## Bi2GeO5 (Cmc21)
r²SCAN results
static ε$_{r}$: 32.6

## Ag$_{2}$Pd$_{3}$Zn (P4/mmm)
AM05 results
cell volume per atom: 14.9 Å³ per atom

## Zr2Fe2Al (Immm), +1.5% uniaxial strain along [100]
HSE results
mean density of states in a window of roughly ±0.2 eV centred on E$_{F}$: 0.448 states/eV per atom
strain energy E$_{s}$: 1.732 meV atom⁻¹
uniaxial stress (+ tensile, − compressive): 2.371 GPa

## MnPtO$_{4}$ (P$\bar{1}$)
MS0 results
highest spin magnetic moment among all atomic sites: 2.841 μ_B

## MnNi$_{2}$ (Fd$\bar{3}$m)
PET-OMat-S (machine-learned potential) results
remark: not the ground state
Hill-averaged shear modulus G$_{H}$: 71.08 GPa
VRH-averaged elastic modulus E: 182.1 GPa
stiffness matrix element C11: 207.1 GPa
stiffness matrix element C12: 104.3 GPa
stiffness matrix element C44: 88.36 GPa
isotropic Poisson ratio (VRH): 0.281

## ScPdNi4 (F-43m), +1.5% uniaxial strain along [110]
HSE results
calculated bandgap energy: 0.00 eV

## Gd$_{2}$AsN (P4/mmm)
GGA-PBEsol results
mean density of states in a window of roughly ±0.2 eV centred on E$_{F}$: 0.083 states/eV per atom
degree of spin polarisation around E$_{F}$: 29.61 %
Hill-averaged shear modulus G$_{H}$: 70.30 GPa
VRH-averaged elastic modulus E: 170.7 GPa
stiffness matrix element C11: 190.2 GPa
stiffness matrix element C12: 72.60 GPa

## Mo2ZrN (Cmmm), on the lattice of Hf2ZrN
HISS results
remark: without LO-TO splitting
highest-frequency Γ mode without LO–TO splitting: 411 cm^-1

## ZnInAl (P4/nmm)
HSE results
calculated bandgap energy: 0.00 eV

## Y2HfIn2 (Immm)
SevenNet-l3i5 (machine-learned potential) results
remark: doubtful: it relaxed to a cell whose proportions differ from the given one's by over 8%
E$_{f}$: -0.27 eV per atom

## Ba$_{2}$HgAuAs$_{2}$ (P$\bar{6}$m2)
LDA results
mean density of states in a window of roughly ±0.2 eV centred on E$_{F}$: 0.673 states/eV per atom

## MoCoRh$_{5}$Pb (Pmmm)
HSE results
mean density of states in a window of roughly ±0.2 eV centred on E$_{F}$: 0.436 states/eV per atom